Computed values

Crystal; Case; Theory; Remark; Ionization energy [eV]
MoSe2; 2D slab, two layers, turned 180°, Se over Mo; r²SCAN+rVV10; -; 5.28
MoTe2; 2D slab, two layers, parallel, Te over a hollow; LDA; doubtful; 4.90
MoSTe; 2D slab; HSE06@PBE; doubtful; 6.06
MoSeTe; 2D slab; HSE06; doubtful; 5.89
SnBiSbTe4; sheet, two layers, parallel, Te over Bi; WC; doubtful; 4.93
InSe; 2D slab, two layers, parallel, Se over Se; LDA; -; 5.84
BiSbSe3; 2D slab, two layers, parallel, Se over a deeper Se; r²SCAN+D3(BJ); doubtful; 5.55
BiSbSTe2; 2D slab; HSE06; doubtful; 5.40
InGaSSe; sheet, two layers, parallel, Se over In; r2SCAN; doubtful; 6.46
LaLuGeI2; 2D slab, two layers, parallel, I over I; PBEsol+D3(BJ); doubtful: the smearing may have much effect on the result; 4.44
Bi2S3; 2D slab, two layers, turned 180°, S over S; HSE06@PBE; -; 6.64
GeBrI; 2D slab, two layers, turned 180°, I over Br; HSE06; doubtful; 6.89